First-principles data

| compound | symmetry | theory | result |
|---|---|---|---|
| NaTlSnF6 | P312 | DFT-r2SCAN | electron occupation of the 5p subshell per tin atom 0.7; centre of gravity of the occupied Sn 5p states with respect to the top of the valence band -4.16 eV; electron occupation of the 2p subshell per fluorine atom 5.6; centre of gravity of the occupied F 2p states with respect to the top of the valence band -2.71 eV |
| LaPd6Sn4 | P-6m2 | DFT-r2SCAN | electron occupation of the 5d subshell per lanthanum atom 2.1; occupied La 5d band center relative to the Fermi level -2.45 eV; electron occupation of the 4f subshell per lanthanum atom 0.2; occupied La 4f band center relative to the Fermi level -2.04 eV; electron occupation of the 4d subshell per palladium atom 9.3; occupied Pd 4d band center relative to the Fermi level -3.30 eV |